Computed values

[r2SCAN] ordered ZnS0.25Se0.25Te0.5 [#156], neutral Zn vacancy (next to 3 S and 1 Te), 32-atom cell: average outward displacement of the defect's nearest neighbors = -0.018 Å, largest displacement magnitude among host-lattice atoms = 0.241 Å
[LDA] delta-molybdenum mononitride [#186], neutral Mo vacancy (site 2 of 2), 32-atom cell: average outward displacement of the defect's nearest neighbors = 0.002 Å, largest displacement magnitude among host-lattice atoms = 0.125 Å
[PBE+D3(BJ)] ordered AlTe0.25Se0.5S0.25 [#156], neutral Se vacancy (site 1 of 2), 32-atom cell: average outward displacement of the defect's nearest neighbors = -0.225 Å, largest displacement magnitude among host-lattice atoms = 0.232 Å
[LDA] GeSi2 [#156], neutral Si on the Ge site (site 2 of 4), 48-atom cell: average outward displacement of the defect's nearest neighbors = -0.032 Å, largest displacement magnitude among host-lattice atoms = 0.038 Å